First-principles data

MgZrO3 (space group R3c) by r2SCAN => elastic constant (C11) 300 GPa, elastic constant (C12) 126 GPa, elastic constant (C13) 93.4 GPa, elastic constant (C33) 244 GPa, elastic constant (C44) 91.9 GPa, elastic constant (C14) 6.1 GPa
BeZn<sub>3</sub>Se<sub>4</sub> (space group I-42m, tetragonal) by r2SCAN => powder d 13.0 pm/V, largest d with pump and harmonic polarised alike 17.8 pm/V, Miller ratio 0.094 pm/V